{"formula": "wurtzite GaN", "sg": "P63mc", "case": "As on N's site next to Fe on Ga's site, charge +2, spin 5/2, about Cs symmetry, nucleus: Fe with 3 N at 1.91 Å and 1 As at 2.32 Å, part of the defect and with the most spin", "xc": "PBEsol on HSE06 geometries", "remark": "transition-metal guests' couplings missed their lab check; a state with opposed spins is lower; not HSE06's ground state; not a gapped ground state in this method; the orbital term is left out, and may be large", "isotropic hyperfine constant a of iron-57 [MHz]": -7.65, "iron-57 axial hyperfine constant (A∥ − A_iso)/2 [MHz]": -2.74}